Calculated properties

crystal; symmetry; system; method; remark; result
MgO; Fm-3m; Cl on O's site; r2SCAN with HSE06 band edges; "a further charge may be stable; this method missed its lab check"; "maximum stable charge state 1 e; lowest stable charge state 0.00 e"
hexagonal La₂O₃; -; substitutional Pb impurity at the La site; HSE06; this method missed its lab check; "maximum stable charge state 1 e; lowest stable charge state -1 e"
ScAl7N8; Cm; P on Sc's site, an ordered alloy; HSE06; a further charge may be stable; "maximum stable charge state 2 e; lowest stable charge state 0.00 e"
diamond (C); -; Fe at an interstitial site; HSE06; "a lower state may be missing; a charge may not be stable; this method missed its lab check"; maximum stable charge state 2 e
rhombohedral Sb2Te3; R-3m; interstitial F; r2SCAN+rVV10 with HSE06 band edges; "a lower state may be missing; this method missed its lab check"; "maximum stable charge state 0.00 e; lowest stable charge state -1 e"
C-type Sc₂O₃; -; Zn at an interstitial site; HSE06; "a lower state may be missing; a further charge may be stable; this method missed its lab check"; "maximum stable charge state 2 e; lowest stable charge state -2 e"
cubic BP; -; substitutional C impurity at the B site; r2SCAN with HSE06 band edges; "a further charge may be stable; this method missed its lab check"; "maximum stable charge state 1 e; lowest stable charge state 0.00 e"
alpha-GeTe; -; Co at an interstitial site; DD-RSH-CAM; "a lower state may be missing; a further charge may be stable; this method missed its lab check"; "maximum stable charge state 2 e; lowest stable charge state 0.00 e"
B-Ta2O5; C2/c; Sc on Ta's site; DD-RSH-CAM; a further charge may be stable; "maximum stable charge state 0.00 e; lowest stable charge state -2 e"
ZrO₂; P4₂/nmc; Li at an interstitial site; r2SCAN with HSE06 band edges; "a lower state may be missing; a further charge may be stable"; "maximum stable charge state 1 e; lowest stable charge state 0.00 e"
β-Ga₂O₃; C2/m; Zn at an interstitial site; DD-RSH-CAM; "a further charge may be stable; a lower state may be missing; this method missed its lab check"; "maximum stable charge state 2 e; lowest stable charge state 0.00 e"
substitutional vanadium (V_Mo) in free-standing ML 2H-MoS₂ at 4% tensile biaxial strain; -; -; HSE06; -; "highest stable charge state 0.00 e; most negative stable charge state -1 e"
α-GeSe; -; C at an interstitial site; DD-RSH-CAM; "a charge may not be stable; a lower state may be missing; a further charge may be stable; this method missed its lab check"; maximum stable charge state 2 e
C on Se's site in free-standing monolayer GaSe; -; -; dielectric-dependent range-separated hybrid r2SCAN; -; "highest stable charge state 1 e; most negative stable charge state -1 e"
zinc-blende CdS; F-43m; W on Cd's site; HSE06; "a charge may not be stable; a further charge may be stable"; maximum stable charge state 4 e
alpha-Si₃N₄; -; substitutional Sc impurity at the Si site, Wyckoff position 6c, coordinated by 4 N at an average distance of 1.74 Å; r2SCAN with HSE06 band edges; "a further charge may be stable; this method missed its lab check"; "maximum stable charge state 1 e; lowest stable charge state -1 e"